Calculated properties

MgZn3Se4 (space group P-43m, #215), tungsten in an interstitial position, alloy with an ordered atomic arrangement
functional: DD-RSH-CAM
remark: a lower state may be missing; spin-orbit coupling matters here, and is left out; less sure for a partly filled d or f shell; this method missed its lab check
transition level above valence band (0/-1): 3.23 eV
transition level below conduction band (0/-1): 0.14 eV

hexagonal lanthana, vanadium-on-lanthanum substitution, net magnetization 3 μB (q = -1), 4 μB (q = -2), metastable geometry for q = -1
functional: DD-r²SCAN
remark: it has rearranged away from the named sites
transition level above valence band (-1/-2): 5.23 eV
transition level below conduction band (-1/-2): 0.80 eV

Mg3CdTe4 (space group P-43m, #215), bismuth-on-magnesium substitution, alloy with an ordered atomic arrangement
functional: DD-RSH-CAM
remark: spin-orbit coupling matters here, and is left out
transition level above valence band (+1/0): 2.17 eV
transition level below conduction band (+1/0): 1.18 eV
transition level above valence band (0/-1): 2.62 eV
transition level below conduction band (0/-1): 0.74 eV

rutile germania (space group P42/mnm, #136), nitrogen-on-oxygen substitution, net magnetization 0 μB (q = +5), 1 μB (q = +4), metastable geometry for q = +4
functional: DFT-r2SCAN
remark: it has rearranged away from the named sites; the same atoms are lower as another defect; an unsure charge correction; this method missed its lab check
transition level above valence band (+5/+4): 1.27 eV
transition level below conduction band (+5/+4): 1.23 eV

zinc-blende gallium arsenide, oxygen-on-arsenic substitution, spin state with total moment 1 μB for defect charge 0 and 0 μB for defect charge -1
functional: DFT-HSE06
remark: one charge is never the lowest (negative U)
transition level above valence band (0/-1): 0.90 eV
transition level below conduction band (0/-1): 0.45 eV
measured: GaAs (F-43m): defect level below the conduction band 825 meV, or 0.825 eV (for O, deep acceptor, O on As site (EL-0))

boron carbide (space group Cm, #8), palladium in an interstitial position
functional: DFT-HSE06
remark: a lower state may be missing; less sure for a partly filled d or f shell; the host's gap may be too narrow; this method missed its lab check
transition level above valence band (+1/0): 0.68 eV
transition level below conduction band (+1/0): 3.13 eV
transition level above valence band (0/-2): 3.33 eV
transition level below conduction band (0/-2): 0.48 eV

cubic cadmium telluride, rhenium-on-cadmium substitution, net magnetization 4 μB (q = +1), 5 μB (q = 0), metastable geometry for q = +1
functional: HISS
remark: this method missed its lab check
transition level above valence band (+1/0): 0.56 eV
transition level below conduction band (+1/0): 1.28 eV

Ti atom inserted into amorphous Si2N2O, ground-state site in each structural model, averaged over models
functional: DFT-r2SCAN
remark: not checked against measurements; a learned potential made the glass; the guest binds to a flaw of the glass in some cells; inside a band
transition level above valence band (+3/+2): -0.58 eV

WO3 (space group P21/c), Ir on W's site
functional: r²SCAN with HSE06 band edges
remark: spin-orbit coupling matters here, and is left out; less sure for a partly filled d or f shell; the host's gap is unsure
transition level above valence band (+3/+2): 0.74 eV
transition level below conduction band (+3/+2): 2.36 eV
transition level above valence band (0/-1): 1.72 eV
transition level below conduction band (0/-1): 1.39 eV
transition level above valence band (-1/-3): 2.24 eV
transition level below conduction band (-1/-3): 0.86 eV

diamond cubic silicon (space group Fd-3m, #227), pair made of substitutional carbon and substitutional bismuth, spin state with total moment 0 μB for defect charge +1 and 1 μB for defect charge 0
functional: DD-r²SCAN
transition level above valence band (+1/0): 0.68 eV
transition level below conduction band (+1/0): 0.47 eV

monoclinic HfO2 (space group P21/c), C on O's site next to Si on Hf's site, on the O site with 4 Hf neighbours at a mean 2.20 Å, net spin 1 μB at charge -1 and 0 μB at charge -2
functional: HISS
remark: one charge is never the lowest (negative U); this method missed its lab check
transition level above valence band (-1/-2): 4.09 eV
transition level below conduction band (-1/-2): 2.48 eV

anatase titanium dioxide (space group I41/amd, #141), indium-on-titanium substitution
functional: DD-RSH-CAM
remark: this method missed its lab check
transition level above valence band (+3/+2): 1.48 eV
transition level below conduction band (+3/+2): 3.18 eV
transition level above valence band (+2/0): 1.48 eV
transition level below conduction band (+2/0): 3.18 eV

InGaZnO4 (space group P2/m), N on O's site next to interstitial H, with its cations ordered, on the O site with 2 Ga + 2 Zn neighbours at a mean 2.03 Å, net spin 1 μB at charge +1 and 0 μB at charge 0, in a metastable form at charge +1
functional: HISS
remark: one charge is never the lowest (negative U); the pair isn't bound at some charges; this method missed its lab check
transition level above valence band (+1/0): 0.95 eV
transition level below conduction band (+1/0): 3.09 eV

wurtzite AlN (space group P63mc), C on N's site next to a vacancy of Al, net spin 0 μB at charge 0 and 1 μB at charge -1, in a metastable form at charge -1
functional: DD-r²SCAN
remark: it has rearranged away from the named sites; one charge is never the lowest (negative U); the same atoms are lower as another defect
transition level above valence band (0/-1): 4.49 eV
transition level below conduction band (0/-1): 2.16 eV

GaAl7N8 (space group Cm), Li on Al's site, an ordered alloy, on the 2a site with 4 N neighbours at a mean 1.90 Å
functional: DD-RSH-CAM
remark: a lower state may be missing
transition level above valence band (-1/-2): 2.42 eV
transition level below conduction band (-1/-2): 3.56 eV

InAlP2 (space group P-4m2, #115), iridium-on-aluminum substitution
functional: r²SCAN with HSE06 band edges
remark: spin-orbit coupling matters here, and is left out; less sure for a partly filled d or f shell; a lower state may be missing
transition level above valence band (+1/0): 0.74 eV
transition level below conduction band (+1/0): 1.53 eV
transition level above valence band (0/-1): 1.32 eV
transition level below conduction band (0/-1): 0.95 eV

HZO (space group Cmmm, #65), strontium-on-zirconium substitution
functional: r²SCAN with HSE06 band edges + a polaron self-interaction correction
remark: the host's gap may be too narrow; the carriers probably lie mostly on the host's atoms
transition level above valence band (-1/-2): 0.82 eV
transition level below conduction band (-1/-2): 4.48 eV

wurtzite ZnO (space group P63mc), Cu on Zn's site next to a vacancy of Zn, net spin 2 μB at charge -1 and 1 μB at charge -2, in a metastable form at charge -1
functional: DD-r²SCAN
transition level above valence band (-1/-2): 1.51 eV
transition level below conduction band (-1/-2): 1.84 eV

Ga7AlAs8 (space group F-43m, #216), rhodium-on-aluminum substitution, alloy with an ordered atomic arrangement
functional: r²SCAN with HSE06 band edges
remark: spin-orbit coupling matters here, and is left out; less sure for a partly filled d or f shell; a charge may not be stable; a lower state may be missing
transition level above valence band (+2/+1): 0.04 eV
transition level below conduction band (+2/+1): 1.44 eV

Ag atom inserted into amorphous Ga2O3, ground-state site in each structural model, averaged over models
functional: HSE06 on r²SCAN geometries
remark: not checked against measurements; a learned potential made the glass
transition level above valence band (+2/+1): 0.93 eV

zinc-blende GaP (space group F-43m), interstitial Li
functional: HSE06 + a hydrogenic model with r²SCAN's band mass
remark: a lower state may be missing; this method missed its lab check
transition level above valence band (+1/0): 2.23 eV
transition level below conduction band (+1/0): 0.03 eV
measured: GaP (F-43m): defect level below the conduction band 88.3 meV, or 0.0883 eV (for Li, donor B, interstitial Li on P-type site, C3v symmetry, photoluminescence), defect level below the conduction band 88.3 meV (single crystal, for Li, donor, interstitial Li, P-type (series B), low temperature, two-electron exciton luminescence)

extra F atom on the S side of free-standing Janus monolayer WSSe in the 2H phase
functional: DFT-HSE06
remark: such values missed their lab check
transition level above valence band (+1/0): 0.79 eV
transition level below conduction band (+1/0): 1.45 eV
transition level relative to the vacuum level (+1/0): -5.02 eV
transition level above valence band (0/-1): 1.37 eV
transition level below conduction band (0/-1): 0.87 eV
transition level relative to the vacuum level (0/-1): -4.45 eV

YAG (Y3Al5O12) (space group Ia-3d), Rh on Al's site, on the 16a site with 6 O neighbours at a mean 1.92 Å
functional: DD-RSH-CAM
remark: less sure for a partly filled d or f shell; the carriers may be the host's own; a charge may not be stable; the host's gap may be too wide
transition level above valence band (+4/+2): 0.78 eV
transition level below conduction band (+4/+2): 7.30 eV

normal spinel magnesium aluminate, tungsten in an interstitial position
functional: G0W0 from r²SCAN + r²SCAN relaxation energies
remark: a lower state may be missing; the guest may have taken a host atom's site; spin-orbit coupling matters here, and is left out; less sure for a partly filled d or f shell; an unsure finite-size correction; the host's gap may be too narrow; not converged with the cell's size; not checked against measurements
transition level above valence band (+6/+5): 1.50 eV

MgZnSe2 (space group P-4m2, #115), silicon in an interstitial position, alloy with an ordered atomic arrangement
functional: r²SCAN+rVV10 with HSE06 band edges
remark: a lower state may be missing; the guest may have taken a host atom's site; an unsure finite-size correction; the host's gap may be too narrow
transition level above valence band (+4/+2): 0.76 eV
transition level below conduction band (+4/+2): 2.18 eV

an adatom of Pt on free-standing monolayer 1T-HfSe2
functional: r²SCAN+rVV10 + spin-orbit coupling
remark: depends on the cell's size; such values missed their lab check
transition level above valence band (-1/-2): 1.17 eV
transition level below conduction band (-1/-2): -0.39 eV
transition level relative to the vacuum level (-1/-2): -4.54 eV

freestanding 2H-phase WSe2 monolayer with one Se atom replaced by P under 4% in-plane biaxial tension
functional: rev-vdW-DF2
remark: such values missed their lab check
transition level above valence band (+1/0): -0.23 eV
transition level below conduction band (+1/0): 1.32 eV
transition level relative to the vacuum level (+1/0): -5.65 eV
transition level above valence band (0/-1): 0.55 eV
transition level below conduction band (0/-1): 0.54 eV
transition level relative to the vacuum level (0/-1): -4.87 eV

corundum (aluminum oxide), mercury-on-aluminum substitution, spin state with total moment 1 μB for defect charge +2 and 2 μB for defect charge +1
functional: DFT-HSE06
transition level above valence band (+2/+1): 0.34 eV
transition level below conduction band (+2/+1): 7.77 eV

monoclinic ZrO2 (space group P21/c), Be on Zr's site, net spin 0 μB at charge 0 and 1 μB at charge -1, in a metastable form at charge 0
functional: DFT-r2SCAN
remark: it has rearranged away from the named sites; the same atoms are lower as another defect; one charge is never the lowest (negative U); this method missed its lab check
transition level above valence band (0/-1): 0.34 eV
transition level below conduction band (0/-1): 3.82 eV

alpha-gallium nitride, pair made of a phosphorus-on-nitrogen substitution and a manganese-on-gallium substitution, lowest-energy structure taken separately for each charge
functional: DD-r²SCAN
remark: not checked against measurements
transition level above valence band (+2/+1): 0.62 eV
pressure coefficient of the transition level's height above the valence band (+2/+1): 0 meV/GPa
pressure coefficient of the transition level's depth below the conduction band (+2/+1): 37 meV/GPa

ScAl7N8 (space group Cm), Cd on Al's site, an ordered alloy, on the 2a site with 4 N neighbours at a mean 1.91 Å
functional: G0W0 from r²SCAN + r²SCAN relaxation energies
remark: the host's gap may be too narrow; not converged with the cell's size; not checked against measurements
transition level above valence band (0/-1): 1.14 eV

Al4Sb3As (space group P-43m, #215), bromine-on-antimony substitution, alloy with an ordered atomic arrangement
functional: DFT-HSE06
remark: spin-orbit coupling matters here, and is left out
transition level above valence band (+2/0): 0.90 eV
transition level below conduction band (+2/0): 0.52 eV